Simulation summary

With r2SCAN meta-GGA, we obtain for Cs2KMn(CN)6 (P2_1/c) a nearest-neighbour bond length d(C–N) of 1.16 Å, a nearest-neighbour bond length d(Mn–C) of 1.96 Å, a nearest-neighbour bond length d(K–N) of 2.81 Å and a nearest-neighbour bond length d(Cs–N) of 3.23 Å.